* cleavage of the Mo–O bond by H₂SO₄ in water for the MoO₂(OH)-OMoO₂OH cluster model of MoO₃, via initial addition of the incoming ligand to the metal, 1 M etchant as a preformed complex, 3 added explicit waters: LC-ωPBE-D3(BJ)/SMD//B3LYP-D4 (remark: this method missed its lab check; the change with temperature is unreliable; the metal has fewer neighbors than in many solids, so may react far more easily than its film; the metal may hold too few waters; ωB97M-V's barriers on metals are below measured ones; forms with a further bridge, which can be much lower, were left out) log10 of the Eyring rate per bond in s⁻¹ (80 °C, 1 mol/L of preassociated etchant) 6.2, log10 of the Eyring rate per bond in s⁻¹ (160 °C, 1 mol/L of preassociated etchant) 5.4
* amorphous In-Ga oxide (In:Ga = 1:1), In atom (bonded to 6 O; 3.16 Å from the defect) at interstitial H (charge +1; as a hydroxyl; nearest metals Ga at 2.5 Å, In at 2.7 Å, In at 2.7 Å, Ga at 2.8 Å and In at 3.1 Å): HSE06 on r2SCAN geometries (remark: such values missed their lab check, which had only other elements; a learned potential made the glass) quadrupole coupling C_Q of ¹¹⁵In -149 MHz
* MFM capacitor of tetragonal (P4mm) PbZr₀.₅Ti₀.₅O₃ (001) with its TiC(001) top and bottom electrodes shorted, 17 cation planes thick, ending in (Zr,Ti)O2, ordered alloy, rock-salt TiC strained to fit the film, abrupt single-domain model, planes counted from the interface that the polarization points away from: r2SCAN+rVV10 (remark: not checked against measurements; the electrode is strained by up to 7.7%) out-of-plane polar cation-anion offset in cation plane 7 0.32 Å, out-of-plane polar cation-anion offset in cation plane 8 0.42 Å, out-of-plane polar cation-anion offset in cation plane 9 0.32 Å, out-of-plane polar cation-anion offset in cation plane 10 0.42 Å, out-of-plane polar cation-anion offset in cation plane 11 0.32 Å, out-of-plane polar cation-anion offset in cation plane 12 0.42 Å
* Si(110) terminated with one F per outermost Si atom, etch step (*Si)SiF3 + Cl(g) → *Si• + SiClF3(g) (Cl• breaking the last Si-Si back bond; once the site has reacted with 2 F2), in-plane supercell area: 1.25 nm2: rev-vdW-DF2//r2SCAN+rVV10 (remark: r2SCAN+rVV10 missed its lab check on barriers; a barrierless path may exist; semilocal DFT tends to lower or remove radicals' barriers; without the halogen atom's spin-orbit coupling) transition-state energy (relative to the separated reactants) -0.08 eV
* sapphire (aluminium oxide), complex formed by Cl incorporated on the O sublattice and Y incorporated on the Al sublattice, charge +1, atom: Y with 9 O at 2.02 to 3.00 Å and 1 Cl at 2.54 Å, part of the defect: HSE06 ΔSCF on r2SCAN geometries (remark: such values missed their lab check, which had only other elements) core-level Y 3d binding-energy shift (relative to Y on Al's site at charge 0) 0.65 eV
* InGaZnO₄ (amorphous, surface OH: 6.9 nm⁻²), band of the umbrella of SiH3 bonded to O (mixed with the antisymmetric deformation of SiH3 bonded to O; one mode per cell) at the reacting site before the step O-SiH3* + H2O → O-SiH2(OH)* + H2 (earlier: SiH3(NiPr2) binds at O-H and loses NiPr2 as HNiPr2), slab model with a cell area of 1.2 nm²: r2SCAN+rVV10 (remark: one small patch, and a learned potential made the glass) share of the named motion in the band 55 %
* surface step SiCl₄* → SiCl₃* + Cl* on the Ni termination of δ-Ni₂Si(100) (cell axes b < a < c) covered beforehand with 5.7 CO per nm², periodic surface cell of 1.05 square nanometres: harmonic transition-state theory on RPBE//rev-vdW-DF2 (remark: the layer rearranges into a higher form than its reference, and a lower one may exist; may be too fast, as any rise to the separated fragments isn't counted; the reactant is unbound in this method, so this means little) log10 of the forward rate constant in s⁻¹ (200 °C) -0.9, log10 of the forward rate constant in s⁻¹ (300 °C) 1.3, log10 of the forward rate constant in s⁻¹ (400 °C) 2.9
* niobium metal (space group Im-3m), self-supporting film (orientation (110), thickness 1.17 nm), thickness: 5 atomic layers, top-side adsorbate: ordered H at 6.4 atoms/nm², temperature: 300 K, transport direction: [001]: RPBE on rescaled r2SCAN geometries (remark: not checked against measurements) ballistic conductance per width (Fermi level shifted by -0.2 eV) 23.8 G₀/nm, ballistic conductance per width (Fermi level shifted by -0.1 eV) 22.4 G₀/nm, ballistic conductance per width (Fermi level shifted by +0.1 eV) 21.1 G₀/nm, ballistic conductance per width (Fermi level shifted by +0.2 eV) 20.1 G₀/nm
* a-In–Ga–Zn–O with cation ratio In:Ga:Zn = 3:2:1, Ga atom (bonded to 5 O; 3.79 Å from the defect) at an O vacancy (charge +2; the missing O was bonded to 4 In; nearest metals In at 2.2 Å, In at 2.4 Å, In at 2.5 Å, In at 2.5 Å and In at 3.0 Å): r2SCAN meta-GGA (remark: not checked against measurements; a learned potential made the glass; without the cell's charged background, about 0.2 eV higher per unit of positive charge; with the core hole its sign may differ) initial-state Ga 1s binding-energy shift (relative to its element's mean in the defect-free film) -0.21 eV, initial-state Ga 1s binding-energy shift (relative to the same atom without the defect) -0.03 eV
* Si–N bond cleavage by aqueous HF₂⁻ in the silicon nitride cluster model Si(OH)₃-NHSiH₃, 2 additional explicit water molecules, 1 M etchant, associative mechanism: ωB97M-V/SMD//B3LYP-D4 (remark: this method missed its lab check) Gibbs energy of the product complex relative to the separated reactants (25 °C) -26.0 kJ/mol
* amorphous In-Ga oxide (In:Ga = 2:1), O atom (bonded to 1 In and 2 Ga; 3.24 Å from the defect) at an O vacancy (charge +2; the missing O was bonded to 3 In; nearest metals In at 2.3 Å, In at 2.6 Å, Ga at 2.9 Å, In at 3.3 Å and Ga at 3.4 Å): r2SCAN meta-GGA (remark: such values missed their lab check; a learned potential made the glass) quadrupole coupling C_Q of ¹⁷O 5.77 MHz, field-gradient asymmetry η 0.58
* Al₂O₃/Al₀.₂₅Ga₀.₇₅N(0001) interface, Al atom (bonded to 5 O at 1.80 to 2.08 Å; 1.9 Å from the defect's centre; 2.9 Å into the amorphous Al2O3 from the interface at the Ga face (0001) of Al0.25Ga0.75N) at an O vacancy (charge 0; 3.0 Å into the amorphous Al2O3 from the interface at the Ga face (0001) of Al0.25Ga0.75N) in a stack: HSE06 ΔSCF (remark: atoms' shifts narrowly missed their lab check; one small model of the interface; the glass has partly ordered; the frozen core made Al's shifts 12% off in test molecules; includes this model's interface dipole) core-level Al 2p binding-energy shift (relative to the mean line inside the Al0.25Ga0.75N without the defect) -0.08 eV
* aniline adsorbed on Cu(100), with half a layer of Cl in fourfold hollows (c(2×2)), coverage 0.99 per nm², intact: rev-vdW-DF2 (remark: not checked against measurements) adsorption energy (negative if bound) -0.49 eV
* monoclinic hafnium dioxide, complex formed by La incorporated on the Hf sublattice and W incorporated on the Hf sublattice, charge +2, spin 1/2, about C1 symmetry, nucleus: O with 2 Hf at 2.04 to 2.08 Å, 1 O at 2.09 Å and 1 La at 2.36 Å, 2.09 Å from the atom with the most spin: HSE06 hybrid DFT net p spin on the atom (in its PAW sphere) 0.387 electrons
* amorphous Ga2O3, H atom (neighbours Ga at 1.54 Å (which has 3 O), Ga at 2.15 Å (5 O); nearest O at 2.35 and 2.38 Å) at interstitial H (charge -1; as H on metal; nearest metals Ga at 1.5 Å, Ga at 2.2 Å, Ga at 2.7 Å, Ga at 2.8 Å and Ga at 2.9 Å): r2SCAN meta-GGA (remark: such values missed their lab check, which had only other elements; a learned potential made the glass; usually not the lowest form at this charge) quadrupole coupling C_Q of ²H 0.085 MHz, field-gradient asymmetry η 0.11
* a-In–Ga–Zn–O with cation ratio In:Ga:Zn = 1:1:4, O atom (bonded to 2 In and 2 Zn; 3.28 Å from the defect) at an O vacancy (charge 0; the missing O was bonded to 2 In and 2 Zn; nearest metals In at 1.5 Å, Zn at 1.8 Å, Zn at 2.2 Å, Ga at 3.0 Å and In at 3.1 Å): LAK on r2SCAN geometries (remark: such values missed their lab check; a learned potential made the glass) quadrupole coupling C_Q of ¹⁷O 2.65 MHz